At the r²SCAN level, La2Ga2Sn in P4/mbm, No. 127 shows a unit cell dimension a of 7.499 angstrom and a c lattice constant of 4.698 angstrom.